| Formula | Symmetry | System | Theory | Remark | Result |
|---|---|---|---|---|---|
| clean Ge(100)-p(2×2) with buckled dimers | - | band of the symmetric Hf-N stretch of N bonded to two C and Hf (mixed with the rock of CH3 bonded to N; symmetric N-C stretch of CH3 bonded to N; one mode per cell) at the reacting site after the step Hf(NMe2)4 → Hf(NMe2)3* + NMe2*, 1.3 nm² surface cell | r2SCAN+rVV10 | the product may have lower forms | band position (harmonic approximation) 554 cm⁻¹; vibrational wavenumber in the harmonic approximation with hydrogen exchanged for deuterium 500 cm⁻¹ |
| amorphous SiO2 (1.4 free OH per nm²) | - | reaction Si* + 4 Hacac(g) → Si vacancy holding 4 H + Si(acac)4(g) at a top Si atom (originally bonded to 4 O), 1.45 nm² supercell | rev-vdW-DF2//r2SCAN+rVV10 | r2SCAN+rVV10 missed its lab check on which materials etch; a state may be metastable; another Si also takes a fifth neighbour, which the equation doesn't show; one patch of a glass that a learned potential made; the site is in a strained three-membered ring; the surface is metastable, as it has a lower form | ΔE_rxn per atom removed (overall reaction) -1.07 eV |
| non-crystalline In–Ga–Zn oxide with [In]:[Ga]:[Zn] = 2:1:3 | - | O atom (bonded to 2 In and 1 Zn; 3.30 Å from the defect) at an O vacancy (charge +2; the missing O was bonded to 2 In and 2 Zn; nearest metals In at 2.4 Å, In at 2.4 Å, Zn at 2.6 Å, Zn at 3.4 Å and Zn at 3.5 Å) | DFT (r2SCAN) | not checked against measurements; a learned potential made the glass; without the cell's charged background, about 0.2 eV higher per unit of positive charge; with the core hole its sign may differ | O 1s BE shift (initial state only) vs. mean O BE of the defect-free film -0.39 eV; O 1s BE shift (initial state only, same atom, defective minus pristine) 0.15 eV |
| β-Si3N4(0001) with 6.0 NH2 and 6.0 NH per nm² | - | band of the twist of NH2 bonded to Hf and Si (the lower in wavenumber of 2 such; one mode per cell) at the reacting site after the step N-HfCl(NH2)2* + NH3 → N-Hf(NH2)3* + HCl (earlier: HfCl4 binds at N-H and loses Cl as HCl, then NH3 replaces the grafted group's Cl with NH2, releasing HCl (twice)), 1.5 nm² cell | r2SCAN+rVV10 | not checked against measurements; the product may have lower forms | infrared intensity I⊥ (per cell, field perpendicular to the surface plane) 0.5 km/mol |
| Cl-adsorbed InP(110) (θ = 2.7 Cl/nm², initially adsorbate-free surface) | - | reaction HCl(g) → Cl(surface) + 1/2 H2(g), 1.47 nm² supercell | HSE06//r2SCAN+rVV10 | r2SCAN+rVV10 missed its lab check on metals; a rebuilt layer, which a real surface needn't reach | mean ΔE_rxn from zero up to this coverage -0.83 eV |
| 180° domain wall on the (11-20) plane in wurtzite Al0.667Mg0.167Hf0.167N | - | armchair 180° wall, one random site decoration, 240 sites | PBEsol on r2SCAN+rVV10 geometries | not checked against measurements | domain wall formation energy (DWE) 237 mJ/m²; mean ΔEDW,mig (flat wall, single step) 142 mJ/m² |
| wurtzite GaN | P63mc | Pb at the Ga position, charge state +1 | r2SCAN + T-matrix | not checked against measurements; the defect's scattering is probably a little low; a charged defect's resonance can depend on the cell's size | ν_res, lowest resonant scattering frequency of phonons, sharp or broad, from phase shifts 2.9 THz |
| diffusion of Ga along the (10-12)[1-210] symmetric tilt GB in hcp Ru | - | - | DFT (r2SCAN) | this method missed its lab check; may depend on the cell's width | migration activation energy Em of interstitial(cy) Ga parallel to [10-1-1] 1.71 eV |
| Ge-Ge bond cleavage in Ge(GeH3)3-GeH3 (a cluster model of germanium) by NH2O⁻ in aqueous solution | - | explicit solvation by 3 extra waters, 1 molar etchant, direct channel, not via an adduct | LC-ωPBE-D3(BJ)/SMD//B3LYP-D4 | this method missed its lab check; no saddle was found, so a constrained structure stands in for it | Gibbs energy at 25 °C of transition state 1 (Ge–O formation with Ge–Ge scission) with respect to the infinitely separated reactants 111.3 kJ/mol |
| reactant complex of the gas-phase ligand exchange SiH(N(CH3)2)3 + Zn(C2H5)2 → Si(CH2CH3)(N(CH3)2)3 + ZnH(C2H5) | - | calculated as a singlet | ωB97X-D3(BJ) | - | entropy difference ΔS vs. free reactants (298 K, 1 bar) -197.7 J/(mol K); length of the additional N-Zn bond between the two reactants 2.40 angstrom; Mayer bond order of the extra nitrogen–zinc bond connecting the two reactant fragments 0.14; net Hirshfeld charge on the first reactant moiety 0.15 e |
| monoclinic HfO2 | P21/c | H interstitial complexed with W at the Hf position, charge -1, spin 1, about C1 symmetry, nucleus: O with 2 Hf at 2.02 to 2.10 Å, 1 W at 2.04 Å and 1 H at 2.13 Å, 2.04 Å from the atom with the most spin | r2SCAN on HSE06 geometries | - | e²qQ/h for ¹⁷O -2.88 MHz; site spin magnetisation (Voronoi-cell integration) 0.058 electrons |
| HfO4Zr | Pc | O self-interstitial complexed with W at the Hf position, polar orthorhombic phase, Hf and Zr in alternate (001) planes, charge +1, spin 1/2, about C1 symmetry, nucleus: O with 1 Hf at 1.97 Å and 2 Zr at 2.01 to 2.08 Å, 2.48 Å from the atom with the most spin | r2SCAN on HSE06 geometries | this charge is never the stable one | e²qQ/h for ¹⁷O 1.00 MHz; site spin magnetisation (Voronoi-cell integration) 0.015 electrons |
| isolated Mg adatom on clean wurtzite ZnO(10-10) | - | before reaction with the surface | r2SCAN+rVV10 | this method missed its lab check; rests on an intact structure that is metastable against reacting with the surface | adsorption energy relative to the isolated gas-phase atom (positive = exothermic) 2.04 eV |
| Er-doped antipolar orthorhombic Pbca ZrO2 with 6.25% Er on the cation sites and 1.56% charge-compensating O vacancies on the O sites | - | polar-phase (001) in-plane lattice, ε∥ = 0%, this phase in its lowest-energy epitaxial orientation, single quasirandom Zr30Er2O63 supercell | r2SCAN+rVV10 | not checked against measurements | pseudocubic lattice parameter, shortest axis 5.056 angstrom; intermediate axis length of the pseudocubic unit cell 5.075 angstrom; long-axis lattice parameter of the pseudocubic cell 5.279 angstrom |
| hydroxylated m-ZrO2(-111) slab with 4.5 bridge-bonded OH per nm² of surface | - | O atom (bonded to C and Si, and to Zr of the surface; one of 3 alike) of intact adsorbed Si(OEt)4, θ = 0.75 nm⁻² | r2SCAN on r2SCAN+rVV10 geometries | a bond of the surface opens | ground-state QTAIM charge of O -1.37 e; Bader atomic charge q(O) in the core-hole final state, hole charge counted -0.80 e; number of electrons gained by the adsorbate on core-hole formation from Bader analysis, which overestimates the charge transfer 0.16; initial-state O 1s CLS range over like atoms (max − min) 0.25 eV |
| anatase TiO2 with 1 Zn for Ti and 1 interstitial Zn in 8 formula units | - | lowest arrangement found, stress-free | HSE06 on r2SCAN+rVV10 geometries | the same calculation in r2SCAN+rVV10 missed its lab check; functionals give different forms of the rutile cell; these methods wrongly put other TiO2 phases below rutile | ΔE_tot w.r.t. the rutile-type phase -72.7 meV per formula unit |
| (110) face of bare tantalum | - | ordered monolayer of the alcohol C18H38O (R-OH → RO* + ½ H2, R = octadecyl), molecules packed at 3.72 per nm², 2 to a cell | r2SCAN+rVV10 on rev-vdW-DF2 geometries | not checked against measurements | monolayer formation energy per molecule from the uncoated substrate and the vapor (negative values favorable) -3.89 eV; surface work function prior to functionalisation 5.01 eV |
| wurtzite AlN | P63mc | Ti at the Al position complexed with Sc at the Al position, charge +1, atom: Ti with 4 N at 1.90 to 1.94 Å, part of the defect | PBEsol ΔSCF on r2SCAN geometries | such values missed their lab check, which had only other elements | Ti 2p BE shift referenced to the titanium-on-aluminum defect with charge +1 -0.08 eV |
| reaction H2* → 2 H* on Si-terminated IrSi(011) (axes b < a < c) precovered with 8.9 Cl per nm² | - | supercell area of 1.57 nm² | harmonic transition-state theory on r2SCAN+rVV10//rev-vdW-DF2 | the same calculation in rev-vdW-DF2 missed its lab check on clean surfaces' barriers | log10 of the forward rate coefficient in s⁻¹ at 200 °C 13.0; log10 of the forward rate coefficient in s⁻¹ at 300 °C 13.1; log10 of the forward rate coefficient in s⁻¹ at 400 °C 13.1; log₁₀(k_−1/s⁻¹), reverse step, per site with θ = 1 for each reacting adsorbate, T = 300 °C 1.4; log10 of the reactive sticking probability at 300 °C, assuming no blocking by the layer -0.3 |
| C2 adsorbed on the AlCl-precovered (6.6 nm⁻²), Al/Co-terminated CoAl(110) surface | - | supercell area of 0.91 nm² | rev-vdW-DF2 | - | q_ads (Bader) -1.74 e; work-function difference between the surface with and without the adsorbate 0.03 eV; highest harmonic wavenumber of the adsorbate 1551 cm⁻¹ |
| SiO2 on Si(001) under 1.5% biaxial compression | - | Si atom (bonded to 3 Si at 2.35 to 2.51 Å; 2.0 Å from the defect's centre; 6.2 Å into the Si from the interface) at a Si vacancy (charge 0; 7.7 Å into the Si from the interface) in a stack | HSE06 ΔSCF | atoms' shifts narrowly missed their lab check; one small model of the interface; the frozen core made Si's shifts 12% too large in test molecules | Si 2p core-level shift relative to the same atom in the defect-free structure 0.18 eV |
| interstitial H near the interface of Al2O3 on Ge(001) | - | 2.2 Å into the amorphous Al2O3 from interface 2, the lower (001) face of Ge against Al2O3, bonded to 1 O at charge +1, bonded to 1 O at charge -1 | hybrid DFT (HSE06) | one site in one model; a metastable level; the H stays a proton, with its electrons on the stack's own atoms; this method missed its lab check | ε(0/-1) − E_VBM, Ge 0.21 eV; separation of the Ge conduction-band bottom from the 0/-1 charge-state transition level, E_CBM − ε 0.45 eV; (0/-1) charge transition level above the VBM of amorphous Al2O3 2.47 eV; EC − Et (0/-1, a-Al2O3) 2.97 eV |
| a-In-Ga-O (cation ratio In:Ga = 1:2) | - | O atom (bonded to 2 In and 2 Ga; 3.51 Å from the defect) at interstitial H (charge -1; as a hydroxyl; nearest metals Ga at 2.5 Å, Ga at 2.6 Å, In at 2.9 Å, In at 3.1 Å and Ga at 3.3 Å) | DFT (r2SCAN) | not checked against measurements; a learned potential made the glass; it may ionize in a larger cell; metals trap two of the electrons, and in HSE06 such forms are almost never as stable as charge +1; without the cell's charged background, about 0.2 eV higher per unit of positive charge; with the core hole its sign may differ | O 1s BE shift (initial state only) vs. mean O BE of the defect-free film -0.03 eV; O 1s BE shift (initial state only, same atom, defective minus pristine) 0.08 eV |
| the reactant complex of the gas-phase ligand exchange WH2Cl4 + BH3 → WH3Cl3 + BH2Cl | - | singlet | ωB97X-D3(BJ) | - | d(W–Cl) for the bond broken by the reaction 2.24 angstrom; W-Cl Mayer bond order (bond broken by the reaction) 1.28; d(B–H) for the bond broken by the reaction 1.30 angstrom; B-H Mayer bond order (bond broken by the reaction) 0.52; W–H distance (bond formed in the reaction) 1.90 angstrom; Mayer bond index of the W-H bond that the reaction creates 0.39 |
| zinc blende AsGa | F-43m | vacancy on the Ga sublattice complexed with Be at the Ga position, spin state with total moment 3 μB for defect charge -1 and 2 μB for defect charge -2, metastable form of the defect at charge -1 | DD-r2SCAN | the spin is unsure; the pair isn't bound at some charges; from an extrapolated curve; such values missed their lab check | E(q = -1, Req of q = -2) − E(q = -1, Req of q = -1) 0.14 eV; electron–phonon coupling strength (Huang–Rhys factor) in charge state -1, from the geometry of charge state -2 12 |
| near-interface V_O–S complex for SiO2 on polar-face 4H-SiC | - | 0.7 Å into the amorphous SiO2 from interface 2, the C face (000-1) of 4H-SiC against SiO2 | hybrid DFT (HSE06) | one site in one model | net spin moment of the cell at charge -1 1 Bohr magnetons; shortest bond length of the S atom, to Si, charge state -1 2.039 angstrom; intrinsic atomic orbital charge, S atom, q = -1 -0.46 e; max. Hirshfeld spin per atom (C, q = -1) 0.34 Bohr magnetons |
| reaction Ir(MeCp)(cod)* → Ir(MeCp)* + cod* on Ir(211) precovered with 5.5 H per nm² | - | 1.82 nm² cell, cod: 1,5-cyclooctadiene | harmonic transition-state theory on RPBE//rev-vdW-DF2 | the barrier may be far too high, as the path may not begin at the reactant's lowest pose; a lower path may have been missed; any barrier to entering the layer is left out; may be too fast, as any rise to the separated fragments isn't counted | log10 of the reactive sticking probability at 300 °C, assuming no blocking by the layer -18.0 |
| non-crystalline In–Ga–Zn oxide with [In]:[Ga]:[Zn] = 3:1:1 | - | O atom (bonded to 3 In and 1 Zn; 2.87 Å from the defect) at an O vacancy (charge +2; the missing O was bonded to 3 In and 1 Zn; nearest metals In at 2.5 Å, In at 2.6 Å, Zn at 2.7 Å, In at 2.9 Å and In at 3.4 Å) | DFT (r2SCAN) | such values missed their lab check; a learned potential made the glass | NQCC C_Q for ¹⁷O 1.45 MHz; asymmetry parameter η of the electric field gradient tensor 0.37 |
| Ga7AlAs8 | F-43m | interstitial H, an ordered alloy, with the pure elements as reservoirs | r2SCAN with HSE06 band edges | a lower state may be missing; not checked against measurements | formation energy with the Fermi level at midgap 1.41 eV; thermodynamically stable charge state at EF = E_VBM + Eg/2 1 e |
| beta-CSi | - | Ag at the Si position, 3C polytype, charge 0, spin 3/2, about Td symmetry, nucleus: Ag with 4 C at 2.14 Å, part of the defect and with the most spin | PBEsol on HSE06 geometries | transition-metal guests' couplings missed their lab check; the orbital term is left out, and may be large | b(¹⁰⁷Ag) (A∥ = a + 2b) 0.00 MHz |
| amorphous solid Mo54Si36N10 | - | rapidly cooled from the liquid state | DFT (PBEsol) | a learned potential made the glass | typical nearest-neighbor distance rNN among N atoms 3.27 angstrom; characteristic distance from N to its nearest Si neighbour 2.63 angstrom; characteristic distance from N to its nearest Mo neighbour 2.02 angstrom; typical nearest-neighbor distance rNN among Si atoms 2.49 angstrom; characteristic distance from Si to its nearest Mo neighbour 2.47 angstrom; typical nearest-neighbor distance rNN among Mo atoms 2.71 angstrom |
| reaction CH* → C* + H* on Al-terminated γ-TiAl(110) precovered with 15.3 Al per nm² | - | supercell area of 1.37 nm² | harmonic transition-state theory on rev-vdW-DF2 | this method missed its lab check on clean surfaces' barriers | log10 of the forward rate coefficient in s⁻¹ at 200 °C -1.8; log10 of the forward rate coefficient in s⁻¹ at 300 °C 0.9; log10 of the forward rate coefficient in s⁻¹ at 400 °C 2.8; log₁₀(k_−1/s⁻¹), reverse step, per site with θ = 1 for each reacting adsorbate, T = 300 °C -2.6 |